Calculated properties

- Rb2HfCl2I4 in No. 12: r2SCAN meta-GGA mean distance from the Hf site to its 2 nearest neighbours 2.423 Å